Simulation summary

According to DFT-HSE06, PdAl (Pnma, no. 62) has a formation energy per atom of -0.97 eV/atom. Experimentally, PdAl (phase not stated) has a formation enthalpy of -180 kJ/mol. At the rSCAN level, NbIr3 (P63/mmc, no. 194) (remark: doubtful: it includes the strain energy of another functional's geometry) shows a formation energy per atom of -0.65 eV/atom. At the DFT (LDA) level, YAgTe2 (P-3m1, no. 164) (remark: doubtful: it includes the strain energy of another functional's geometry) shows a formation energy per atom of -0.86 eV/atom. At the DFT-HSE06 level, CaMgPb2P4 (P2221, no. 17) (2/2 superlattice) shows a formation energy per atom of -0.20 eV/atom. At the DFT-PBEsol level, AgInSeS (Pc, no. 7) (2/2 superlattice) shows a formation energy per atom of -0.33 eV/atom. According to rev-vdW-DF2, SrAu2Sn2 (P4/nmm) (remark: doubtful: it includes the strain energy of another functional's geometry) has a formation energy per atom of -0.58 eV/atom. According to DFT-PBEsol, LaRhIn2 (Cmcm) has a formation energy per atom of -0.68 eV/atom. At the DFT-PBEsol level, Ti6SnPb (P-3) (3 + 3 superlattice) shows a formation energy per atom of -0.25 eV/atom. According to MACE-MPA-0 (machine-learned potential), MoCoNi3 (Cm, no. 8) has a formation energy per atom of -0.03 eV/atom. According to MACE-MPA-0 (machine-learned potential), ordered Hf0.5Zr0.5CuGa (P-6m2, no. 187) (2/2 superlattice) has a formation energy per atom of -0.43 eV/atom. According to DFT-HSE06, Ba4Hg3Ga (Pmm2) has a formation energy per atom of -0.46 eV/atom. At the DFT-PBEsol level, LaNi2In (Pmma, no. 51) shows a formation energy per atom of -0.43 eV/atom.